We ran HISS on V_O + F near the interface of a-La₂O₃ on a-SiO₂ (z = 2.4 Å into amorphous La₂O₃, with z = 0 at interface 1) (remark: one site in one model; the glass itself may hold the carrier; includes a wider rearrangement of the stack; the same calculation in HSE06 missed its lab check) and found that its (0/-1) charge transition level above the VBM of amorphous La₂O₃ is 4.78 eV.